Computed values

Task: estimate the DFT (r2SCAN) result for MgPb3S4 (Pm-3m) (remark: doubtful: the cell and its end members may not have kept one structure).
Answer: energy of mixing from PbS and MgS in the Fm-3m structure 126.6 meV/atom

Q: What does DFT-PBE give for Mg3 Pb1 S4 (#221) (remark: doubtful: it includes the strain energy of another functional's geometry)?
A: The energy of mixing from PbS and MgS in the Fm-3m structure is 156.7 meV/atom.